When Ti-substituted ZrO2 (monoclinic, P21/c) with a Ti cation fraction of 3.12% (relaxed lattice parameters and positions (zero stress), one Zr31TiO64 SQS, no configurational averaging) is calculated with PBEsol (remark: not checked against measurements), the shortest pseudocubic lattice parameter is 5.118 angstrom, the intermediate pseudocubic lattice parameter is 5.200 angstrom and the longest cell edge in the pseudocubic setting is 5.290 angstrom.
We ran PBEsol on the antipolar o-phase (Pbca) of HfO2 in which N replaces 6.25% of the host anions and charge-balancing vacancies take up 3.12% of the O sublattice (supercell of Hf32O58N4, σ_ij = 0 for all components) (remark: not checked against measurements) and found that its shortest pseudocubic lattice parameter is 5.007 angstrom, its intermediate pseudocubic lattice parameter is 5.070 angstrom and its longest cell edge in the pseudocubic setting is 5.194 angstrom.
When m-Hf0.5Zr0.5O2 (space group P21/c) with substitutional Al at 12.5% and Ge at 6.25% of cation sites plus charge-compensating vacancies at 3.12% of O sites (relaxed lattice parameters and positions (zero stress), one Hf13Zr13Al4Ge2O62 SQS, no configurational averaging) is calculated with HSE06 (remark: not checked against measurements), the shortest pseudocubic lattice parameter is 5.098 angstrom, the intermediate pseudocubic lattice parameter is 5.105 angstrom and the longest cell edge in the pseudocubic setting is 5.290 angstrom.
When Sr-doped monoclinic HfO2 (P21/c) with Sr on 9.38% of cation sites and charge-compensating vacancies on 4.69% of O sites (relaxed lattice parameters and positions (zero stress), one Hf29Sr3O61 SQS, no configurational averaging) is calculated with r2SCAN+rVV10 (remark: not checked against measurements), the shortest pseudocubic lattice parameter is 5.156 angstrom, the intermediate pseudocubic lattice parameter is 5.184 angstrom and the longest cell edge in the pseudocubic setting is 5.324 angstrom.
When Hf0.5Zr0.5O2 in the tetragonal P42/nmc structure with Mg replacing 6.25% of the cations, charge-balanced by vacancies on 3.12% of the O sites (epitaxially strained to the (111) plane of the polar phase at 0% biaxial strain, in its own lowest-energy orientation, single Hf15Zr15Mg2O62 SQS) is calculated with r2SCAN+rVV10 (remark: not checked against measurements; the tetragonal cell is distorted, and is tetragonal only on average), the shortest pseudocubic lattice parameter is 5.061 angstrom, the intermediate pseudocubic lattice parameter is 5.086 angstrom and the longest cell edge in the pseudocubic setting is 5.137 angstrom.
We ran PBEsol on Cd-doped Pbcn HfO2 (9.38 cat.% Cd) with compensating O vacancies on 4.69% of O sites (relaxed lattice parameters and positions (zero stress), one Hf29Cd3O61 SQS, no configurational averaging) (remark: not checked against measurements) and found that its shortest pseudocubic lattice parameter is 4.935 angstrom, its intermediate pseudocubic lattice parameter is 5.238 angstrom and its longest cell edge in the pseudocubic setting is 5.704 angstrom.
When orthorhombic Pbca (antipolar) ZrO2 doped with La at a 6.25% cation-site fraction and O-deficient through 1.56% compensating and 1.56% uncompensated O-site vacancies (relaxed lattice parameters and positions (zero stress), one Zr30La2O62 SQS, no configurational averaging) is calculated with r2SCAN+rVV10 (remark: not checked against measurements), the shortest pseudocubic lattice parameter is 5.052 angstrom, the intermediate pseudocubic lattice parameter is 5.122 angstrom and the longest cell edge in the pseudocubic setting is 5.285 angstrom.
When polar orthorhombic (Pca21) HfO2 (film constrained in plane to the (101) net of the polar phase, biaxially strained by -1%, in its own energetically favored orientation) is calculated with r2SCAN (remark: not checked against measurements), the shortest pseudocubic lattice parameter is 4.980 angstrom, the intermediate pseudocubic lattice parameter is 5.056 angstrom and the longest cell edge in the pseudocubic setting is 5.244 angstrom.
When ZrO2 in the tetragonal P42/nmc structure with Al replacing 12.5% of the cations, charge-balanced by vacancies on 3.12% of the O sites (relaxed lattice parameters and positions (zero stress), one Zr28Al4O62 SQS, no configurational averaging) is calculated with HSE06 (remark: not checked against measurements; the tetragonal cell is distorted, and is tetragonal only on average), the shortest pseudocubic lattice parameter is 5.045 angstrom, the intermediate pseudocubic lattice parameter is 5.072 angstrom and the longest cell edge in the pseudocubic setting is 5.158 angstrom.
When Hf0.5Zr0.5O2 in the tetragonal P42/nmc structure with Ca replacing 3.12% of the cations, charge-balanced by vacancies on 1.56% of the O sites (epitaxially strained to the (111) plane of the polar phase at +1% biaxial strain, in its own lowest-energy orientation, single Zr16Hf15CaO63 SQS) is calculated with r2SCAN (remark: not checked against measurements), the shortest pseudocubic lattice parameter is 5.095 angstrom, the intermediate pseudocubic lattice parameter is 5.098 angstrom and the longest cell edge in the pseudocubic setting is 5.226 angstrom.
We ran PBEsol on ZrO2 in the tetragonal P42/nmc structure with In replacing 6.25% of the cations, charge-balanced by vacancies on 1.56% of the O sites (epitaxially strained to the (111) plane of the polar phase at 0% biaxial strain, in its own lowest-energy orientation, single Zr30In2O63 SQS) (remark: not checked against measurements) and found that its shortest pseudocubic lattice parameter is 5.077 angstrom, its intermediate pseudocubic lattice parameter is 5.082 angstrom and its longest cell edge in the pseudocubic setting is 5.189 angstrom.
When polar orthorhombic (Pca21) Hf0.5Zr0.5O2 with Al on 6.25% of the cation sites and compensating vacancies on 1.56% of the O sites (clamped to the polar phase's (111) plane at +1% biaxial strain, in its own lowest orientation, one quasi-random Hf15Zr15Al2O63 cell) is calculated with r2SCAN (remark: not checked against measurements), the shortest pseudocubic lattice parameter is 5.043 angstrom, the intermediate pseudocubic lattice parameter is 5.073 angstrom and the longest cell edge in the pseudocubic setting is 5.290 angstrom.